Computed values

| crystal | case | method | remark | result |
|---|---|---|---|---|
| a-SiO₂ with OH coverage of 4.1 nm⁻² | surface O atom (bonded to H and Si, and to B of the adsorbate; donating an H bond to O; 0.1 Å below the adsorbate-free surface's top heavy atom) beside intact adsorbed BH3, θ = 0.69 nm⁻² | r²SCAN on r²SCAN+rVV10 geometries | one small patch, and a learned potential made the glass; the surface is metastable, as it has a lower form; at best metastable, as a reacted form is lower | initial-state Bader charge of O (no core hole) -1.53 e; q_Bader(O) with the core hole (hole charge included) -0.90 e |
| Cu2O(100) with 5.6 bridging OH per nm² (a model of copper's native oxide) | reaction [C4H9O3P]H* + MoCl5 → [C4H9O3P]MoCl4* + HCl at a full inhibitor layer of butylphosphonic acid (bound by BuPO3H2 + OH* → PC4H10O3* + H2O; 5.6 per nm²), less one molecule per cell,, 1.43 nm² cell | rev-vdW-DF2//r²SCAN+rVV10 | not checked against measurements; from a constrained structure, not a true saddle; the reference layer relaxed to a lower form; the true top may be higher | E_TS relative to the separated reactants 1.26 eV |
| InGaZnO₄ in the amorphous phase | O atom (bonded to 1 In and 3 Zn; 3.35 Å from the defect) at interstitial H (charge +1; as a hydroxyl; nearest metals Zn at 2.3 Å, Zn at 2.6 Å, Zn at 2.6 Å, Zn at 2.7 Å and Ga at 2.8 Å) | HSE06 on r²SCAN geometries | such values missed their lab check; a learned potential made the glass | ¹⁷O quadrupolar coupling constant C_Q 3.64 MHz |
| 3C-SiC | interstitial N, 3C polytype, charge 0, spin 1/2, about C2v symmetry, nucleus: Si with 4 C at 1.85 to 1.89 Å, 4.41 Å from the atom with the most spin, mean of 4 alike | DD-PBE0 on HSE06 geometries | - | local spin population from Voronoi analysis 0.006 electrons |
| gaseous PbBr3 | name: lead tribromide | ωB97M-V//ωB97X-D3(BJ) | not checked against measurements | vertical ionization energy 9.45 eV; IE_ad (rearranged cation structure) 8.37 eV; vertical electron affinity (VEA) 4.04 eV; electron affinity (adiabatic) 4.59 eV; VDE (anion) 4.83 eV |
| Ni(EtCp) adsorbed on Ni(111) | - | rev-vdW-DF2 | - | net Bader charge of the adsorbate 0.16 e; work-function difference between the surface with and without the adsorbate, one adsorbate per 0.85 nm² -0.94 eV; top harmonic vibrational frequency of the adsorbed species 3152 cm^-1 |
| unpassivated W(110) surface | reaction Hf(NMe2)4 → Hf(NMe2)3* + NMe2* (dissociative adsorption), cell cross-section 1.13 nm² parallel to the surface | rev-vdW-DF2//r²SCAN+rVV10 | r2SCAN+rVV10 missed its lab check on barriers | surface reaction barrier from the adsorbed reactant, E_act 0.43 eV; E_TS relative to separated reactants -2.99 eV; barrier for the reverse reaction 0.03 eV |
| dissociative attachment of a free electron to CrOCl₃ (gas phase, products CrCl₃⁻ and O) | - | PBE0-D3(BJ)//ωB97X-D3(BJ) | not checked against measurements | thermochemical threshold E_th(0 K) 0.06 eV |